[r²SCAN] TiNi4Al (F-43m), biaxial ε∥ = -1.6%, (001) plane: electronic density of states near the Fermi level (within about 0.2 eV) = 0.780 states/eV per atom, ΔE vs. the undeformed cell = 5.641 meV/atom, mean in-plane stress σ∥ (positive = tensile) = -4.627 GPa